When BaCaRu2O6 [No. 44] (on the lattice of BaSrRu2O6) is calculated with DFT-LDA, the net magnetic moment μ is 0.2 μ_B/atom.

When Fe2PtPdNi8 [P2/m] is calculated with GGA-PBE, the net magnetic moment μ is 1.0 μ_B/atom.

We ran HSE on Co5MnO12 [No. 12] and found that its net magnetic moment μ is 0.4 μ_B/atom.

When Sm-123 (Ba2SmCu3O7) (-3% biaxial strain in the (001) plane) is calculated with GGA-PBEsol, the net magnetic moment μ is 0.4 μ_B/atom.

When Ag2CuTi [P4/mmm] (at 16 GPa) is calculated with GGA-PBEsol, the net magnetic moment μ is 0.4 μ_B/atom.

When FeCo2 [No. 164] is calculated with rVV10, the net magnetic moment μ is 1.9 μ_B/atom.

When MnZn [No. 221] is calculated with DFT-LDA, the net magnetic moment μ is 1.4 μ_B/atom.

We ran r²SCAN on VNBr [No. 65] (at 6 GPa) and found that its net magnetic moment μ is 0.2 μ_B/atom.

When Pd2PtNi5 [No. 65] is calculated with r²SCAN, the net magnetic moment μ is 0.6 μ_B/atom.

When Ba3Ni4Ge12Si4 [No. 139] is calculated with GGA-PBE, the net magnetic moment μ is 0.0 μ_B/atom.

We ran GGA-PBEsol on GdGa [No. 63] (+1% biaxial strain in the (001) plane, other dimensions held) and found that its net magnetic moment μ is 3.7 μ_B/atom.

We ran PBE+U on NaLa4FeO8 [No. 65] and found that its net magnetic moment μ is 0.0 μ_B/atom.

When Mg2RuO4 [Cmce] is calculated with GGA-PBEsol, the net magnetic moment μ is 0.3 μ_B/atom.

When MoOS [No. 216] is calculated with GGA-PBEsol, the net magnetic moment μ is 0.7 μ_B/atom.

When ErHfC4 [No. 47] is calculated with r²SCAN, the net magnetic moment μ is 0.5 μ_B/atom.

We ran PBE+U on Gd3Zn2Si3 [No. 63] and found that its net magnetic moment μ is 2.8 μ_B/atom.